First-principles data

Experiment gives W3Re (Pm-3n) a band gap of 0 eV (A15, a metal, no gap). RPBE gives W3Re (Pm-3n) a computed band gap of 0.0 eV.
DFT-PBE predicts that rhombohedral NiBe (No. 166) has a computed band gap of 0.0 eV.